Task: estimate the HSE06+D3(BJ) result for Ga3BN2Sb2 (Pm).
Answer: near-Fermi-level density of states (DOS, window half-width ≈ 0.2 eV) 0.191 states/eV per atom